Computed values

compound	system	functional	remark	harmonic frequency [cm-1]
α-cristobalite SiO2(101) with 4.9 single silanols per nm²	gain peak (mostly the antisymmetric C-H stretch of CH3 bonded to Ga) in the infrared difference spectrum (after less before, reacting groups only, field normal to the surface, 20 cm-1 line width) of the step O-SiMe3* + GaMe3 → O-GaMe2* + SiMe4 (earlier: SiMe3(NMe2) binds at O-H and loses NMe2 as HNMe2), 1.6 nm² cell	r²SCAN+rVV10	such values missed their lab check in r2SCAN+rVV10; the product may have lower forms	3118